{"formula": "In3Ga3As4Sb2", "sg": "Pmm2", "xc": "r2SCAN", "unit-cell edge length a [Å]": 4.264, "b-axis lattice constant [Å]": 4.267, "unit-cell edge length c [Å]": 18.21}
{"formula": "Mg4LaY", "sg": "F-43m", "case": "lithium substituting for magnesium, 1 in 32", "xc": "r2SCAN", "unit-cell edge length a [Å]": 8.662, "average distance from the dopant site to its 6 nearest neighbors [Å]": 3.027, "ΔV_atom/V_atom [%]": -0.261}
{"formula": "Co(0001) surface", "sg": "R-3m", "case": "14.7 Å film", "xc": "MEAM (force field)", "E_surf [J/m2]": 1.74, "experiment": "Co (phase not stated): mean surface energy 2.282 J/m² (high temperature, printed temperature unit doubtful)"}
{"formula": "1T-TaS2", "sg": "P-3m1", "case": "Zr substituting for Ta, 25% Zr", "xc": "r²SCAN+D3(BJ)", "near-Fermi-level density of states (DOS, window half-width ≈ 0.4 eV) [states/eV per atom]": 0.428}
{"formula": "HgTe", "sg": "P3221", "case": "V substituting for Hg, 1 in 12", "xc": "PBEsol", "substitutional energy [eV]": 0.62}
{"formula": "Y2PtTe", "sg": "R3m", "case": "(11-20) surface, 6.2 Å film", "xc": "r²SCAN+SOC", "near-Fermi-level density of states (DOS, window half-width ≈ 0.2 eV) [states/eV per atom]": 0.397}
{"formula": "CaZrO3", "case": "(010) thin film, about 10 Å thick (on the ordered crystal's own axes), with Sr for the outermost Ca", "xc": "r2SCAN", "ionization potential [eV]": 2.46}
{"formula": "K4AuBr2Cl", "sg": "P2/m", "xc": "r2SCAN", "CBM effective mass [m_0]": 0.67}
{"formula": "In3AlAs3Sb", "sg": "Pm", "case": "neutral indium-on-antimony antisite, 32-atom cell", "xc": "HSE06", "remark": "doubtful", "calculated largest energy gap near the Fermi level [eV]": 0.396, "calculated gap between the highest occupied and lowest unoccupied levels [eV]": 0.396}
{"formula": "MnFeB3(001) surface", "sg": "Cmcm", "case": "10.3 Å film", "xc": "r2SCAN", "E_surf [J/m2]": 2.57}
{"formula": "Ba2InGaO5", "sg": "Cm", "xc": "SCAN", "hole effective mass mh* harmonically averaged over directions [m_0]": 3.032}
{"formula": "Y3InO", "sg": "Pm-3m", "case": "tin substituting for indium, 1 in 8", "xc": "r2SCAN", "unit-cell edge length a [Å]": 4.770, "average distance from the dopant site to its 12 nearest neighbors [Å]": 3.361, "ΔV_atom/V_atom [%]": -0.107}